* ZnIrLa(11$\bar{2}$0) surface [No. 187], film thickness 8.6 Å: DFT (PBEsol) density of states within about 0.2 eV of the Fermi level 0.480 states/eV per atom
* Cu$_4$Ru$_2$La$_3$ [No. 12]: DFT (r2SCAN) density of states within about 0.2 eV of the Fermi level 0.598 states/eV per atom
* α-VSr$_2$O$_4$(100) surface, film thickness 7.6 Å: hybrid DFT (HSE06) density of states within about 0.2 eV of the Fermi level 0.054 states/eV per atom, spin polarisation near the Fermi level 100 %, largest spin moment on one atom 1.120 μB
* Co2TlSe2 [I4/mmm], (101) surface, 10.9 Å film: hybrid DFT (HSE06) density of states within about 0.2 eV of the Fermi level 0.112 states/eV per atom, largest spin moment on one atom 2.182 μB